- amorphous SiO<sub>2</sub> film surface carrying 4.1 fluorine atoms per nm², reaction Si* + F* + SiI4(g) → SiI* + SiFI3(g) at a top Si atom (originally bonded to 3 O and 1 F), 1.45 nm² cell: r2SCAN+rVV10 (remark: not checked against measurements; one patch of a glass that a learned potential made) reaction energy ΔE for taking up the ligand 0.24 eV
- Al-doped anatase TiO<sub>2</sub> with 2 Al substituting for Ti and 1 oxygen vacancy per 12 formula units, one quasi-random cell, stress-free, space group P1, the ideal anatase cell's axes a ≤ b, single domain at 0 K and fixed strain: LDA (remark: the same calculation in r2SCAN+rVV10 missed its lab check) average static dielectric constant 28.5, total (electronic + ionic) dielectric constant along a 29.1, total (electronic + ionic) dielectric constant along b 35.9, static relative permittivity along the c axis 20.4